First-principles data

Compound, Symmetry, Case, Theory, Remark, Result
ferroelectric orthorhombic HfO2, -, Cr at an interstitial site, r²SCAN with HSE06 band edges, a lower state may be missing; less sure for a partly filled d or f shell; an unsure finite-size correction; the host's gap may be too narrow, charge-state transition level (+4/+3) referenced to the VBM 1.01 eV; charge-state transition level (+4/+3) under the CBM 5.07 eV
4H-SiC, -, "Pt at an interstitial site, N↑ − N↓ equivalent to 0 μB at q = 0 and 1 μB at q = -1", DD-r²SCAN, -, charge-state transition level (0/-1) referenced to the VBM 2.89 eV; charge-state transition level (0/-1) under the CBM 0.61 eV
β-Si3N4, P6_3/m, "Sn substitutional on Si, N↑ − N↓ equivalent to 1 μB at q = -1 and 0 μB at q = -2", DD-r²SCAN, one charge is never the lowest (negative U); it has rearranged away from the named sites, charge-state transition level (-1/-2) referenced to the VBM 3.99 eV; charge-state transition level (-1/-2) under the CBM 2.96 eV